DFT results

Formula	Space group	Case	Functional	Remark	Result
Cu2AsCl (11-20) surface	P3m1	film 6.6 angstroms in thickness	r2SCAN	doubtful	density of states within about 0.2 eV of the Fermi energy 0.259 states/eV per atom
La5PSe4 (110) surface	I4/mmm	film 9.0 angstroms in thickness	r2SCAN	-	density of states within about 0.2 eV of the Fermi energy 0.437 states/eV per atom
PdAu2Sn2Sb2	C2/m	-	MVS	-	density of states within about 0.2 eV of the Fermi energy 0.393 states/eV per atom
HfNb2Si2	P4/mbm	-	HISS+SOC	-	density of states within about 0.2 eV of the Fermi energy 0.156 states/eV per atom
PtCuGa4 (101) surface	P4/mmm	film 6.7 angstroms in thickness	HISS+SOC	-	density of states within about 0.2 eV of the Fermi energy 0.217 states/eV per atom
MoPt3Ni3	P63/m	(0001) surface, 8.6 Å film	PBEsol	-	density of states within about 0.2 eV of the Fermi energy 1.067 states/eV per atom
NiVO4 (001) surface	C2/m	film 12.0 angstroms in thickness	r2SCAN	-	density of states within about 0.2 eV of the Fermi energy 0.177 states/eV per atom; spin polarisation in the vicinity of the Fermi level 86.95 %; maximum local spin moment 0.972 μ_B
SrPdZnSn2	-	(100) film, about 9 Å thick (on the ordered crystal's own axes), with Ni for the outermost Pd	HSE12s+SOC	-	density of states within about 0.2 eV of the Fermi energy 0.424 states/eV per atom
Y4HfN5 (110) surface	I4/m	film 5.3 angstroms in thickness	r2SCAN+SOC	-	density of states within about 0.2 eV of the Fermi energy 0.287 states/eV per atom
NbNi3 (0001) surface	P63/mmc	film 8.5 angstroms in thickness	TASK	-	density of states within about 0.2 eV of the Fermi energy 0.640 states/eV per atom
Rh2B	Pnnm	-	OFR2	-	density of states within about 0.2 eV of the Fermi energy 0.851 states/eV per atom
SrPd4Bi2	-	(001)-cut slab, around 11 Å in thickness, indices relative to the ordered structure's axes, outermost Bi exchanged for Sb	HSE06	-	density of states within about 0.2 eV of the Fermi energy 0.405 states/eV per atom
CoNi2Al2	-	(001) film, about 7 Å thick (on the ordered crystal's own axes)	HSE12s	-	density of states within about 0.2 eV of the Fermi energy 0.423 states/eV per atom
RuPt8 (110) surface	I4/mmm	film 5.9 angstroms in thickness	PBEsol	-	density of states within about 0.2 eV of the Fermi energy 1.634 states/eV per atom
Ti2RhC	R-3m	-	SCAN+rVV10	-	density of states within about 0.2 eV of the Fermi energy 0.604 states/eV per atom; avg. Fermi velocity vF 3.384 10⁵ m/s
PtCu (001) surface	I41/amd	film 3.8 angstroms in thickness	r2SCAN	-	density of states within about 0.2 eV of the Fermi energy 1.043 states/eV per atom
Ta2ReS5Se	Cm	sheet, 2 layers	rev-vdW-DF2	-	density of states within about 0.2 eV of the Fermi energy 0.409 states/eV per atom
Sc5CuZn4	P4/mmm	(101) surface, 9.6 Å film	LDA	-	density of states within about 0.2 eV of the Fermi energy 1.083 states/eV per atom
Ca3Mg4 (101) surface	I4/mmm	film 3.7 angstroms in thickness	PBEsol	-	density of states within about 0.2 eV of the Fermi energy 1.065 states/eV per atom
MnFe2PdNi2 (110) surface	P4mm	film 3.7 angstroms in thickness	PBEsol	-	density of states within about 0.2 eV of the Fermi energy 0.977 states/eV per atom; maximum local spin moment 3.914 μ_B
Pt2Au (110) surface	I4/mmm	film 7.9 angstroms in thickness	r2SCAN	-	density of states within about 0.2 eV of the Fermi energy 1.140 states/eV per atom
Hf2Zr3C2N3	I4/mmm	(110) surface, 9.2 Å film	N12	-	density of states within about 0.2 eV of the Fermi energy 0.209 states/eV per atom
Ru2Pt2NiAl5 (110) surface	P4/mmm	film 8.6 angstroms in thickness	PBEsol	-	density of states within about 0.2 eV of the Fermi energy 0.533 states/eV per atom
YAu2In (10-10) surface	P63/mmc	film 12.2 angstroms in thickness	SOGGA	doubtful	density of states within about 0.2 eV of the Fermi energy 0.558 states/eV per atom
Mn5Fe	-	(010)-cut slab, ca. 11 Å thick, outermost manganese exchanged for chromium	PBEsol	doubtful	density of states within about 0.2 eV of the Fermi energy 1.171 states/eV per atom; spin polarisation in the vicinity of the Fermi level 4.79 %; maximum local spin moment 1.960 μ_B
HT-TiPtGe	Pnma	(010) surface, 3.9 Å film	MS-PBEl	-	density of states within about 0.2 eV of the Fermi energy 0.927 states/eV per atom
VPtB (100) surface	Cmcm	film 9.3 angstroms in thickness	r2SCAN+SOC	-	density of states within about 0.2 eV of the Fermi energy 0.647 states/eV per atom
Fe2Co2Al7 (100) surface	C2/m	film 8.9 angstroms in thickness	HSE03	-	density of states within about 0.2 eV of the Fermi energy 0.204 states/eV per atom; maximum local spin moment 3.266 μ_B
Mg3La4Y (110) surface	P4/mmm	film 5.4 angstroms in thickness	HSE06	doubtful	density of states within about 0.2 eV of the Fermi energy 0.990 states/eV per atom
TiVMoCo (110) surface	P4mm	film 10.6 angstroms in thickness	optB86b-vdW	-	density of states within about 0.2 eV of the Fermi energy 1.124 states/eV per atom
Nb2VMo (110) surface	Fm-3m	film 11.2 angstroms in thickness	GAM	-	density of states within about 0.2 eV of the Fermi energy 1.261 states/eV per atom
La2CoAg	P21/m	-	MS-B86bl	-	density of states within about 0.2 eV of the Fermi energy 0.706 states/eV per atom